Q: What does GGA-PBE give for Ca2Pt3O8 (R-3m, rhombohedral)?
A: The magnetic moment is 0.00 μB/atom.

Task: estimate the r²SCAN result for Ca2MnO3 (Fddd).
Answer: magnetic moment 0.00 μB/atom

Task: estimate the r2SCAN+rVV10 result for Sr2Pd2Sb (C2/c, monoclinic).
Answer: magnetic moment 0.00 μB/atom

Task: estimate the r2SCAN+U result for Tl3VF6 (R-3m, rhombohedral) (remark: the magnetic order is undecided).
Answer: magnetic moment 0.20 μB/atom

Q: What does r²SCAN give for Ag2ReO4 (I-42m, tetragonal)?
A: The magnetic moment is 0.00 μB/atom.

Q: What does r²SCAN give for Na5Ca3Mn2Se10 (C2/m, monoclinic) (remark: the magnetic order is undecided)?
A: The magnetic moment is 0.26 μB/atom.

Q: What does r2SCAN+rVV10 give for Cs2PtPo2 (Immm, orthorhombic)?
A: The magnetic moment is 0.00 μB/atom.

Q: What does r2SCAN+D4 give for N2S3Cl2 (P2_1, monoclinic)?
A: The magnetic moment is 0.00 μB/atom.

Q: What does GGA-PBE give for NaBiTi2O6 (R3)?
A: The magnetic moment is 0.00 μB/atom.

Q: What does r²SCAN give for GdCu3Ga2 (Cmmm, orthorhombic)?
A: The magnetic moment is 0.00 μB/atom.

Task: estimate the GGA-PBE result for YBS3 (Pna2_1, orthorhombic).
Answer: magnetic moment 0.00 μB/atom

Q: What does r²SCAN give for LiMnSbSe4 (I-4)?
A: The magnetic moment is 0.00 μB/atom.

Q: What does r²SCAN give for Ho3Mg3PtIn2 (P-62m, hexagonal) (remark: 4f moments left out)?
A: The magnetic moment is 0.00 μB/atom.

Task: estimate the r²SCAN result for BaInGe (P63/mmc).
Answer: magnetic moment 0.00 μB/atom

Task: estimate the r²SCAN result for TlFe4S5 (C2/m).
Answer: magnetic moment 0.00 μB/atom

Task: estimate the r²SCAN result for ordered Cs0.5Li0.5Cl (P4/nmm, tetragonal).
Answer: magnetic moment 0.00 μB/atom

Task: estimate the r2SCAN+rVV10 result for Zr3N3I2 (Immm, orthorhombic).
Answer: magnetic moment 0.00 μB/atom

Q: What does r2SCAN+U give for KMnCrF6 (F-43m, cubic)?
A: The magnetic moment is 0.89 μB/atom.

Task: estimate the r²SCAN result for AgMnO4 (Cmcm).
Answer: magnetic moment 0.00 μB/atom

Task: estimate the GGA-PBE result for Pt2HfSn (P6_3/mmc, hexagonal).
Answer: magnetic moment 0.00 μB/atom

Q: What does r²SCAN give for LuPt6AgB2 (P6/mmm)?
A: The magnetic moment is 0.00 μB/atom.

Q: What does GGA-PBE give for Nb7S12 (Pm, monoclinic)?
A: The magnetic moment is 0.00 μB/atom.

Q: What does GGA-PBE give for LiH5TeO6 (P1, triclinic)?
A: The magnetic moment is 0.00 μB/atom.

Task: estimate the r2SCAN+rVV10 result for Rb2PoBr6 (P4_2/m, tetragonal).
Answer: magnetic moment 0.00 μB/atom